We ran GGA-PBEsol on the (101̄0) surface plane of Mg₃Rh₂NiIn₃ (P6̄2m, no. 189) (19.6 Å film) and found that its N(E) within ~0.2 eV of E_F is 0.457 states/eV per atom.

We ran mBEEF on the (100) surface plane of HfGe₂BiO₈ (I4̄m2, no. 119) (6.8 Å film) and found that its N(E) within ~0.2 eV of E_F is 0.195 states/eV per atom.

We ran r²SCAN on a thin (101̄1)-oriented layer of Ta₅Nb₂Ni₆ (about 8 Å thick (on the ordered crystal's own axes), with V for the outermost Nb) and found that its N(E) within ~0.2 eV of E_F is 1.137 states/eV per atom.

When a thin (112̄0)-oriented layer of In₂CoNiSb₂ (about 9 Å thick ({110} on the underlying cubic axes), with Cu for the outermost Co) is calculated with optPBE-vdW, the N(E) within ~0.2 eV of E_F is 0.364 states/eV per atom.

We ran HSE12s on YSc₂ZrSb₂ (I4mm, no. 107) and found that its N(E) within ~0.2 eV of E_F is 0.664 states/eV per atom.

We ran r²SCAN+rVV10 on a 2D slab of PdTa₂Te₆ (C2/m, no. 12) (2 layers) and found that its N(E) within ~0.2 eV of E_F is 0.239 states/eV per atom.

We ran LDA on the (001) surface plane of Ca₂RhN₂ (I4/mmm, no. 139) (18.4 Å film) and found that its N(E) within ~0.2 eV of E_F is 0.732 states/eV per atom.

When the (010) surface plane of TiMnSb (Pnma, no. 62) (5.7 Å film) is calculated with r²SCAN (remark: doubtful), the N(E) within ~0.2 eV of E_F is 0.258 states/eV per atom, the spin polarisation near the Fermi level is -61.94 % and the maximum atom-resolved spin moment is 4.027 μB.

When a thin (101)-oriented layer of Nb₅Al₃ (about 11 Å thick, with Ta for the outermost Nb) is calculated with LDA, the N(E) within ~0.2 eV of E_F is 0.900 states/eV per atom.

We ran HSE06+D3(BJ) on ZrMoS2Te2 (Cm) and found that its N(E) within ~0.2 eV of E_F is 0.349 states/eV per atom.

We ran LDA on the (100) surface plane of SrPd₂Sb (Pnma, no. 62) (11.6 Å film) and found that its N(E) within ~0.2 eV of E_F is 0.576 states/eV per atom.

We ran HSE on the (010) surface plane of HfTi₇N₄ (Imm2, no. 44) (10.4 Å film) and found that its N(E) within ~0.2 eV of E_F is 0.392 states/eV per atom.

When Ca₄InSb (P4/mmm, no. 123) is calculated with GGA-PBEsol, the N(E) within ~0.2 eV of E_F is 0.405 states/eV per atom, the Hill shear modulus is 18.02 GPa, the aggregate Young's modulus Y (VRH) is 45.28 GPa, the single-crystal elastic constant C11 is 52.03 GPa, the single-crystal elastic constant C12 is 25.75 GPa and the single-crystal elastic constant C13 is 15.54 GPa.

We ran GGA-PBEsol on the (101̄1) surface plane of Ag₇Cu₂ (P3̄m1, no. 164) (9.7 Å film) and found that its N(E) within ~0.2 eV of E_F is 0.269 states/eV per atom.

When HfZrCoAs (P2₁/m, no. 11) is calculated with GGA-PBEsol, the N(E) within ~0.2 eV of E_F is 0.745 states/eV per atom, the Hill shear modulus is 81.94 GPa, the aggregate Young's modulus Y (VRH) is 209.8 GPa, the ν_H is 0.280, the isotropic aggregate V_P is 5.198 km/s and the isotropic aggregate V_S is 2.873 km/s.

When the (110) surface plane of Sr₂Au₂Bi (Cmmm, no. 65) (4.5 Å film) is calculated with optB88-vdW, the N(E) within ~0.2 eV of E_F is 0.393 states/eV per atom.

We ran r²SCAN+D3(BJ) on O3-CoO₂ and found that its N(E) within ~0.2 eV of E_F is 0.650 states/eV per atom, its ⟨v_F⟩ is 1.771 10⁵ m/s, its spin polarisation near the Fermi level is -98.37 % and its maximum atom-resolved spin moment is 0.697 μB.

When Pt4PdCu4 (I4/mmm) is calculated with HSE, the N(E) within ~0.2 eV of E_F is 0.382 states/eV per atom.

We ran HSE on the (112̄0) surface plane of Ti₂CAs (R3̄m, no. 166) (6.3 Å film) and found that its N(E) within ~0.2 eV of E_F is 0.360 states/eV per atom.

When the (010) surface plane of Hf₃Pd₂NiGaAl₂ (Amm2, no. 38) (12.2 Å film) is calculated with r²SCAN, the N(E) within ~0.2 eV of E_F is 0.569 states/eV per atom.

We ran HSE on the (110) surface plane of HfZrMoIr (F4̄3m, no. 216) (6.9 Å film) and found that its N(E) within ~0.2 eV of E_F is 0.874 states/eV per atom.

When Pt₃Pd₇ (C2/m, no. 12) is calculated with HSE, the N(E) within ~0.2 eV of E_F is 1.273 states/eV per atom.

When a (001) film of Ni5GeAs2 (about 11 Å thick (on the ordered crystal's own axes)) is calculated with r²SCAN, the N(E) within ~0.2 eV of E_F is 0.578 states/eV per atom.

When Mg2YPd4Al (R-3m) is calculated with optB88-vdW, the N(E) within ~0.2 eV of E_F is 0.410 states/eV per atom.

When the (0001) surface plane of Nb₃Se₄ (P6₃/m, no. 176) (8.6 Å film) is calculated with vdW-DF-C09, the N(E) within ~0.2 eV of E_F is 0.816 states/eV per atom.

When the (110) surface plane of Ba₂Ca₃Ag₂ (C2/m, no. 12) (12.6 Å film) is calculated with GGA-PBEsol, the N(E) within ~0.2 eV of E_F is 0.944 states/eV per atom.

When a (100) film of Hf4TiC5 (about 7 Å thick ({310} on the underlying cubic axes), with B for the outermost C) is calculated with r²SCAN, the N(E) within ~0.2 eV of E_F is 0.240 states/eV per atom.

When the (010) surface plane of Ir₃Zn₂Ga (Cmmm, no. 65) (6.4 Å film) is calculated with LDA, the N(E) within ~0.2 eV of E_F is 0.807 states/eV per atom.

When a thin (110)-oriented layer of Pd₄AuCu (about 12 Å thick, with Ag for the outermost Au) is calculated with optPBE-vdW, the N(E) within ~0.2 eV of E_F is 1.310 states/eV per atom.

We ran GGA-PBEsol on the (112̄0) surface plane of Ta₃C₂ (R3̄m, no. 166) (10.9 Å film) and found that its N(E) within ~0.2 eV of E_F is 0.533 states/eV per atom.

When the (100) surface of Ta6WMo (I4/mmm) (9.1 Å film) is calculated with GGA-PBEsol, the N(E) within ~0.2 eV of E_F is 0.959 states/eV per atom.

When ZrVSe₄ (P2/m, no. 10) is calculated with rVV10+SOC, the N(E) within ~0.2 eV of E_F is 0.543 states/eV per atom, the maximum atom-resolved spin moment is 1.262 μB and the maximum on-site orbital magnetic moment (absolute value) is 0.028 μB.